First-principles data

crystal, space group, functional, heat of formation [eV/atom]
lanthanum lutetium oxide, P-6m2, DFT (r2SCAN), -3.49
AsSeO, I4/mmm, hybrid DFT (HSE06), -0.21